formula	space group	case	method	result
ordered ZnSn0.5Ge0.5N2	Pc	-1% [100] uniaxial strain	DFT (PBEsol)	a-axis length 5.281 angstrom; b lattice parameter 6.599 angstrom; unit-cell edge length c 5.642 angstrom; density ρ 6.387 g/cm^3; average nearest-neighbour interatomic distance 1.942 angstrom; d_min(Ge–first shell) 1.857 angstrom
Ga4TeSe3	P3m1	-1% biaxial strain in the (0001) plane	PBE+D3(BJ)	a-axis length 3.815 angstrom; unit-cell edge length c 16.20 angstrom; density ρ 5.234 g/cm^3; average nearest-neighbour interatomic distance 2.479 angstrom; d_min(Se–first shell) 2.486 angstrom; longest Se bond length in the first coordination shell 2.490 angstrom